{"compound": "LiNa2BiBr6", "space_group": "R3", "method": "TASK", "remark": "doubtful", "electron effective mass [m_0]": 2.05}
{"compound": "RbInAsH", "space_group": "P3m1", "method": "DFT (r2SCAN)", "electron effective mass [m_0]": 0.10}
{"compound": "HfFeIrAl", "space_group": "F-43m", "method": "HISS", "remark": "doubtful", "electron effective mass [m_0]": 0.95}
{"compound": "Sr2P2O7", "space_group": "C2/m", "method": "TASK", "electron effective mass [m_0]": 0.53}